## Ba2CuNiO4 (C2/m), (001) biaxial strain, ε = -2%
r2SCAN+rVV10 results
largest spin moment on one atom: 0.561 μB
energy relative to the unstrained cell: 8.339 meV/atom
mean in-plane stress, positive in tension: -4.429 GPa

## cadmium zirconate (Pnma)
PBEsol results
volume: 12.5 Å³/atom

## Ag2PbS4Zn (I-4)
SOGGA results
remark: doubtful: differences from other cells or methods may come from unequal k-meshes, smearings or other settings
lowest optical phonon at the zone centre (negative if imaginary): 27.48 cm⁻¹

## Ga3AlN4 (Cm)
SCAN0 results
calculated band gap: 2.57 eV
experimental value: Al0.25Ga0.75N (alloy, amorphous): optical gap 4.1 eV (film, from transmission cutoff near 300 nm, UV-visible transmission)